First-principles data

MgCd2Y3PtCu2 in Amm2 was studied in rSCAN (remark: doubtful: it includes the strain energy of another functional's geometry), where its mixing enthalpy with respect to P-62m Mg3Y3PtCu2 and P-62m Cd3Y3PtCu2 equals -7.671 meV/atom.